r2SCAN+rVV10 gives Li2Mg5In2O9 (space group Cm) a mass density of 4.78 g/cm^3, an energy relative to the most stable decomposition products of 22 meV per atom and an energy of cohesion of 4.95 eV atom⁻¹. r2SCAN+rVV10 gives CsLa27As26 (space group Pm-3m) a mass density of 6.87 g/cm^3, an energy relative to the most stable decomposition products of 352 meV per atom, an energy of cohesion of 5.02 eV atom⁻¹ and a density of states at the Fermi level of 0.36 per eV per atom.